Calculated properties

Q: What does DFT (PBEsol) give for rhombohedral ZrHfGeN (space group R3m) (uniaxial strain ε = -3% along [0001])?
A: The density of states within about 0.2 eV of the Fermi level is 0.472 states/eV per atom, the mean Fermi velocity is 5.501 10⁵ m/s and the uniaxial stress, positive in tension is -4.397 GPa.

Q: What does DFT (PBE) give for monoclinic Al6N5P (space group Cm) (under biaxial strain of -3% in the (001) plane, other dimensions fixed)?
A: The energy relative to the unstrained cell is 27.48 meV/atom and the mean in-plane stress, positive in tension is -12.81 GPa.

Q: What does r2SCAN meta-GGA give for orthorhombic TaWN2 (tantalum tungsten nitride) (space group Pmm2) (biaxial ε_∥ = +1%, (010) plane)?
A: The volume is 10.6 Å³ per atom.

Task: estimate the r2SCAN meta-GGA result for cubic Al3Te4 (aluminum telluride) (space group Fd-3m).
Answer: density of states within about 0.4 eV of the Fermi level 0.261 states/eV per atom